Simulation summary

* Li$_{5}$B$_{4}$ (space group P$\bar{3}$m1, No. 164), spin-orbit: if heavy: r²SCAN electrical resistivity due to phonon scattering at room temperature in the direction of highest conductivity (r²SCAN plus any spin-orbit coupling correction) 10.00 μΩ·cm, r2SCAN electrical resistivity anisotropy ratio (max/min, including any SOC correction) 5.12, electron-phonon resistivity at 77 K in the Ziman approximation 0.82 μΩ·cm, r2SCAN phonon-limited temperature coefficient of resistivity α at room temperature with any correction for spin-orbit coupling 0.548 % per K, Drude relaxation time at room temperature (r2SCAN, with any spin-orbit correction) 16.2 fs, Drude plasma frequency from r2SCAN, SOC-corrected where applicable 4.70 eV
* Ti$_{2}$PN (space group P6$_{3}$/mmc, No. 194), spin-orbit: if heavy: r²SCAN electrical resistivity due to phonon scattering at room temperature in the direction of highest conductivity (r²SCAN plus any spin-orbit coupling correction) 20.99 μΩ·cm, r2SCAN electrical resistivity anisotropy ratio (max/min, including any SOC correction) 1.02, r2SCAN Ziman electron-phonon resistivity at 77 K, SOC-corrected where applicable 1.05 μΩ·cm, r2SCAN phonon-limited temperature coefficient of resistivity α at room temperature with any correction for spin-orbit coupling 0.467 % per K, Drude relaxation time at room temperature (r2SCAN, with any spin-orbit correction) 31.5 fs, unscreened plasma frequency ω$_{p}$ from the r²SCAN functional 2.70 eV
* Sc$_{4}$As$_{3}$Se (space group Pm$\bar{3}$m, No. 221), spin-orbit: if heavy: r²SCAN electrical resistivity due to phonon scattering at room temperature in the direction of highest conductivity (r²SCAN plus any spin-orbit coupling correction) 18.18 μΩ·cm, r2SCAN electrical resistivity anisotropy ratio (max/min, including any SOC correction) 1.00, electron-phonon resistivity at 77 K in the Ziman approximation 1.84 μΩ·cm, r2SCAN phonon-limited temperature coefficient of resistivity α at room temperature with any correction for spin-orbit coupling 0.386 % per K, Drude relaxation time at room temperature (r2SCAN, with any spin-orbit correction) 19.8 fs, Drude plasma frequency from r2SCAN, SOC-corrected where applicable 3.68 eV
* ZrN (space group P63/mmc), spin-orbit: if heavy: r²SCAN electrical resistivity due to phonon scattering at room temperature in the direction of highest conductivity (r²SCAN plus any spin-orbit coupling correction) 18.29 μΩ·cm, r2SCAN electrical resistivity anisotropy ratio (max/min, including any SOC correction) 2.64, electron-phonon resistivity at 77 K in the Ziman approximation 2.13 μΩ·cm, r2SCAN phonon-limited temperature coefficient of resistivity α at room temperature with any correction for spin-orbit coupling 0.458 % per K, Drude relaxation time at room temperature (r2SCAN, with any spin-orbit correction) 29.0 fs, Drude plasma frequency from r2SCAN, SOC-corrected where applicable 2.32 eV